Computed values

According to rev-vdW-DF2, the (100) surface of orthorhombic CrRu₂ [Pnma] (slab thickness = 5.1 Å) has a N(E) within ~0.2 eV of EF of 1.256 states/eV per atom.

At the vdW-DF3-opt2 level, the (10-10) surface of Nb6CN2 [P-31m] (9.2 Å film) shows a N(E) within ~0.2 eV of EF of 0.696 states/eV per atom.

According to hybrid DFT (HSE06), the (001) surface of Ag2Te3 [Immm] (14.9 Å film) has a N(E) within ~0.2 eV of EF of 0.292 states/eV per atom.

At the hybrid DFT (HSE06) level, the (110) surface of cubic MgSc₂Ir [Fm3̄m] (slab thickness = 11.7 Å) shows a N(E) within ~0.2 eV of EF of 0.643 states/eV per atom.

According to AM05, the (110) surface of tetragonal ordered Ba₂.₅Ca₀.₅Mg₂ [P4/mmm] (slab thickness = 12.2 Å) has a N(E) within ~0.2 eV of EF of 0.909 states/eV per atom.

At the HSEsol level, the (010) surface of Ta2Au [Fmmm] (10.6 Å film) shows a N(E) within ~0.2 eV of EF of 0.682 states/eV per atom.

At the hybrid DFT (HSE06) level, the (110) surface of tetragonal ordered W₀.₄Mo₀.₆ [I4/mmm] (slab thickness = 4.4 Å) shows a N(E) within ~0.2 eV of EF of 0.669 states/eV per atom.

According to DFT (r2SCAN), a film, in (001) orientation, of Au₂Ag₃Zn₆ (roughly 10 angstroms thick, using the ordered phase's crystallographic axes, outermost gold atoms replaced by copper) (remark: doubtful) has a N(E) within ~0.2 eV of EF of 0.313 states/eV per atom.

At the rev-vdW-DF2 level, VSnS2Se2 [P2/m] shows a N(E) within ~0.2 eV of EF of 0.584 states/eV per atom, a spin polarisation near the Fermi level of 46.13 % and a largest local magnetic moment (spin contribution) of 0.815 Bohr magnetons.

According to hybrid DFT (HSE06), the (110) surface of monoclinic Cr₂Ta₂C₃ [C2/m] (slab thickness = 8.6 Å) has a N(E) within ~0.2 eV of EF of 0.365 states/eV per atom.

According to hybrid DFT (HSE06), the (010) surface of Ba2ZnAl2 [Immm] (10.3 Å film) has a N(E) within ~0.2 eV of EF of 0.720 states/eV per atom.

At the vdW-DF-C09 level, tetragonal Ti₂TaRh₃ [P4/mmm] shows a N(E) within ~0.2 eV of EF of 0.985 states/eV per atom.